{"formula": "Sc₃ZrN₄", "sg": "#65", "case": "neutral missing N atom (v_{N}) (next to 4 Sc and 2 Zr), 32 atoms/cell", "xc": "r²SCAN+D3(BJ)", "density of states within about 0.4 eV of the Fermi energy [states/eV per atom]": 0.196}
{"formula": "AlB2-type TiB₂", "sg": "#191", "case": "substitutional Li impurity at the Ti site (Li_{Ti}), 1/8 substitution", "xc": "r²SCAN+SOC", "density of states within about 0.4 eV of the Fermi energy [states/eV per atom]": 0.173}
{"formula": "SnSb₃", "sg": "#166", "xc": "BEEF-vdW", "density of states within about 0.4 eV of the Fermi energy [states/eV per atom]": 0.347}
{"formula": "Zr₆Al₂P", "sg": "#189", "case": "neutral missing Zr atom (v_{Zr}) (11-fold site), 27 atoms/cell", "xc": "r2SCAN", "density of states within about 0.4 eV of the Fermi energy [states/eV per atom]": 0.849}